Simulation summary

rhombohedral Co1 Pd3(11-20) in R-3m, 8.1 Å thin film; PBEsol; mean NN distance 2.517 Å; film thickness measured between the outermost atomic centers 6.714 Å; shortest interatomic distance d_min 2.339 Å
triclinic Au2 Cu13(010) in P-1, 10.8 Å thin film; r²SCAN; mean NN distance 2.482 Å; film thickness measured between the outermost atomic centers 10.32 Å; shortest interatomic distance d_min 2.405 Å
TiRh2Al3 in P4/mmm, (110) surface, 8.3 Å film; r²SCAN; mean NN distance 2.553 Å; film thickness measured between the outermost atomic centers 6.449 Å; shortest interatomic distance d_min 2.475 Å
Ta4AuSiC2 in P-6m2, (11-20) surface, 4.8 Å film; r²SCAN; mean NN distance 2.239 Å; film thickness measured between the outermost atomic centers 3.498 Å; shortest interatomic distance d_min 2.045 Å
Co3Cu5 in R-3m, (11-20) surface, 6.2 Å film; r²SCAN; mean NN distance 2.403 Å; film thickness measured between the outermost atomic centers 4.930 Å; shortest interatomic distance d_min 2.307 Å
hexagonal iron carbodiimide(11-20) in P63/mmc, 7.6 Å thin film; PBEsol (remark: not the ground state); mean NN distance 1.427 Å; film thickness measured between the outermost atomic centers 6.199 Å; shortest interatomic distance d_min 1.228 Å
monoclinic Ag1 Se3 Sr1 Y1(100) in P21/m, 8.0 Å thin film; PBEsol; mean NN distance 2.686 Å; film thickness measured between the outermost atomic centers 7.173 Å; shortest interatomic distance d_min 2.620 Å
monoclinic Bi1 Os1 Se1(001) in P21/c, 12.0 Å thin film; r²SCAN; mean NN distance 2.506 Å; film thickness measured between the outermost atomic centers 10.41 Å; shortest interatomic distance d_min 2.370 Å